DFT results

Task: estimate the r²SCAN result for monoclinic sodium cuprate(III) (NaCuO$_2$) (C2/m).
Answer: formation energy per atom -1.16 eV per atom

Q: What does r²SCAN+D4 give for triclinic Br$_8$O$_2$P$_2$ (P$\bar{1}$)?
A: The formation energy per atom is -0.69 eV per atom.

Q: What does GGA-PBE give for trigonal CsF$_9$Zr$_2$ (P321)?
A: The formation energy per atom is -3.60 eV per atom.

Task: estimate the r²SCAN result for monoclinic Ag$_5$F$_{12}$H$_2$ (C2/m).
Answer: formation energy per atom -1.38 eV per atom